| formula | symmetry | experimental value | method | result |
|---|---|---|---|---|
| manganese ruthenium silicide (Mn₂RuSi) | F4̄3m | - | r2SCAN | net spin moment 0.00 Bohr magnetons per atom |
| InAlN2 | P3m1 | Al0.5In0.5N (alloy, wurtzite, P63mc): optical gap = 2.56 eV (film, sputtered on sapphire, degenerate n-type 10^20-10^21 cm-3, Burstein-Moss shifted) | HSE06 | theoretical Eg (direct) 2.11 eV; theoretical Eg (with SOC) 2.10 eV |